DFT results

DD-PBE0 on HSE06 geometries predicts that Na(Al) in corundum (Al2O3) (charge -1, spin 1/2, about C1 symmetry, nucleus: O with 4 Al at 1.87 to 2.00 Å, 2.78 Å from the atom with the most spin) has an isotropic part of the ¹⁷O hyperfine tensor of -2.98 MHz, an anisotropic ¹⁷O hyperfine coupling constant b (A∥ = a + 2b) of -3.02 MHz, an electric quadrupole interaction constant eQV_zz/h of O-17 of 1.88 MHz and a spin-up minus spin-down electron count in the atom's Voronoi cell of 0.015 electrons.

PBEsol on HSE06 geometries predicts that Ir(i) in m-HfO2 (charge +2, spin 1/2, about Ci symmetry, nucleus: O with 1 Ir at 2.01 Å and 3 Hf at 2.13 to 2.23 Å, 2.01 Å from the atom with the most spin, mean of 2 alike) has an isotropic part of the ¹⁷O hyperfine tensor of -1.62 MHz, an anisotropic ¹⁷O hyperfine coupling constant b (A∥ = a + 2b) of -3.96 MHz, an electric quadrupole interaction constant eQV_zz/h of O-17 of -4.89 MHz and a spin-up minus spin-down electron count in the atom's Voronoi cell of 0.023 electrons.

DD-PBE0 on HSE06 geometries gives the (V(O)–Ti(Mg)) defect complex in MgO (charge 0, spin 1, about C4v symmetry, nucleus: O with 6 Mg at 2.10 to 2.11 Å, 4.59 Å from the atom with the most spin, mean of 4 alike) an isotropic part of the ¹⁷O hyperfine tensor of 2.51 MHz, an anisotropic ¹⁷O hyperfine coupling constant b (A∥ = a + 2b) of 0.16 MHz, an electric quadrupole interaction constant eQV_zz/h of O-17 of -0.13 MHz and a spin-up minus spin-down electron count in the atom's Voronoi cell of -0.004 electrons.

DD-PBE0 on HSE06 geometries gives the (Al(Zr)–Al(Hf)) defect complex in ordered Hf0.5Zr0.5O2 (Pc) (polar orthorhombic phase, Hf and Zr in alternate (001) planes, charge -1, spin 1/2, about C1 symmetry, nucleus: O with 2 Hf at 2.00 to 2.19 Å and 1 Zr at 2.14 Å, 2.69 Å from the atom with the most spin) (remark: this charge is never the stable one) an isotropic part of the ¹⁷O hyperfine tensor of -9.37 MHz, an anisotropic ¹⁷O hyperfine coupling constant b (A∥ = a + 2b) of -9.28 MHz, an electric quadrupole interaction constant eQV_zz/h of O-17 of 1.78 MHz and a spin-up minus spin-down electron count in the atom's Voronoi cell of 0.052 electrons.

DD-PBE0 on HSE06 geometries predicts that the (Nb(Zr)–Cl(O)) defect complex in monoclinic ZrO2 (charge +1, spin 1/2, on the O site with 3 Zr at a mean 2.09 Å, about C1 symmetry, nucleus: O with 2 Zr at 2.08 to 2.10 Å and 1 Nb at 2.11 Å, 2.11 Å from the atom with the most spin) has an isotropic part of the ¹⁷O hyperfine tensor of 1.08 MHz, an anisotropic ¹⁷O hyperfine coupling constant b (A∥ = a + 2b) of -5.23 MHz, an electric quadrupole interaction constant eQV_zz/h of O-17 of -2.46 MHz and a spin-up minus spin-down electron count in the atom's Voronoi cell of 0.044 electrons.

DD-PBE0 on HSE06 geometries gives Tc on Si's site in α-quartz SiO2 (P3221) (charge +1, spin 1, about C2 symmetry, nucleus: O with 2 Si at 1.60 to 1.62 Å, 3.98 Å from the atom with the most spin, mean of 2 alike) an isotropic part of the ¹⁷O hyperfine tensor of -0.36 MHz, an anisotropic ¹⁷O hyperfine coupling constant b (A∥ = a + 2b) of -0.38 MHz, an electric quadrupole interaction constant eQV_zz/h of O-17 of -5.51 MHz and a spin-up minus spin-down electron count in the atom's Voronoi cell of 0.003 electrons.